First-principles data

| formula | symmetry | case | theory | remark | surface energy [J/m²] | measured |
|---|---|---|---|---|---|---|
| HfWO4 (010) | No. 65 | thickness t = 3.5 Å | PBEsol | - | 1.2 | - |
| FeSb2 (001) | No. 58 | thickness t = 6.2 Å | PBEsol | doubtful | 1.3 | - |
| Co2ZrSi2 (100) | No. 139 | thickness t = 5.6 Å | MACE-MPA-0 (machine-learned potential) | - | 2.4 | - |
| PtSeTe | P3m1 | (11-20) surface, 9.8 Å film | PBE | doubtful: it includes the strain energy of another functional's geometry | 0.9 | - |
| InAl2P2As (11-20) | No. 156 | thickness t = 4.0 Å | LDA | doubtful: it includes the strain energy of another functional's geometry | 0.8 | - |
| Co2SbAsSe2 | P21 | (001) surface, 5.8 Å film | LDA | doubtful: it includes the strain energy of another functional's geometry | 1.3 | - |
| Ba2N (11-20) | No. 166 | thickness t = 5.9 Å | MACE-MPA-0 (machine-learned potential) | - | 0.3 | - |
| PdNiSi (10-10) | No. 189 | thickness t = 16.0 Å | r²SCAN | doubtful: it includes the strain energy of another functional's geometry | 1.9 | - |
| rock-salt SnSb (001) | No. 225 | thickness t = 15.5 Å | PBE | - | 0.3 | - |
| monoclinic Ga2O3 (001) | - | thickness t = 11.3 Å | SevenNet-l3i5 (machine-learned potential) | - | 1.0 | - |
| emplectite CuBiS2 (010) | - | thickness t = 3.9 Å | PET-OMat-S (machine-learned potential) | - | 0.2 | - |
| ZnZrO3 | R3c | (11-20) surface, 10.6 Å film | rigid-ion Morse (force field) | - | 2.2 | - |
| Ca4ZnO5 (110) | No. 87 | thickness t = 5.3 Å | PBE | - | 1.1 | - |
| WSiC2 (11-20) | No. 156 | thickness t = 9.3 Å | PBE | doubtful: it includes the strain energy of another functional's geometry | 2.0 | - |
| Zr3Ru3VSi2 (10-10) | No. 189 | thickness t = 11.5 Å | PBE | - | 2.5 | - |
| Mg2Zn3S5 | R3m | (11-20) surface, 5.8 Å film | WC | doubtful: it includes the strain energy of another functional's geometry | 0.6 | - |
| Pb4SSeTe2 (010) | No. 12 | thickness t = 6.6 Å | PBEsol | - | 0.5 | - |
| orthorhombic CdSnO3 (001) | - | thickness t = 11.0 Å | PBEsol | - | 1.2 | - |
| alpha-KHF2 (100) | No. 140 | thickness t = 14.0 Å | r²SCAN | - | 0.3 | - |
| α-Ca (110) | - | thickness t = 5.9 Å | PET-OMat-S (machine-learned potential) | - | 0.5 | - |
| Sn2Si3C2Ge3 (010) | No. 8 | thickness t = 7.5 Å | PBE | - | 0.7 | - |
| Fe2Co3Al (110) | No. 123 | thickness t = 8.1 Å | PET-OMat-S (machine-learned potential) | - | 2.2 | - |
| wurtzite AlN (10-10) | No. 186 | thickness t = 13.5 Å | PBE | doubtful: it includes the strain energy of another functional's geometry | 2.2 | - |
| rock-salt NbC (001) | - | thickness t = 13.4 Å | PET-MAD-S 1.6 (machine-learned potential) | - | 1.4 | NbC (Fm-3m): mean surface energy 2.35 J/m² |
| wurtzite CdS | P63mc | (10-10) surface, 3.6 Å film | PBEsol | - | 0.3 | - |
| TiCrO4 (010) | No. 65 | thickness t = 6.5 Å | PBE | - | 0.4 | - |
| PbCaH4 (100) | No. 31 | thickness t = 5.4 Å | PBEsol | - | 0.5 | - |
| GaAl2N2As (100) | No. 4 | thickness t = 15.5 Å | PBE+D3(BJ) | doubtful: it includes the strain energy of another functional's geometry | 1.2 | - |
| PtPd2Bi3 (11-20) | No. 167 | thickness t = 11.2 Å | PET-OMAD-S (machine-learned potential) | - | 0.7 | - |
| MgZnS2 | R3m | (11-20) surface, 3.9 Å film | PET-OMAD-S (machine-learned potential) | - | 0.5 | - |
| Ti2TaMo3 (010) | No. 65 | thickness t = 9.2 Å | PET-OMAD-S (machine-learned potential) | - | 2.4 | - |
| In2SbBi | P21/m | (010) surface, 9.7 Å film | PBEsol | - | 0.5 | - |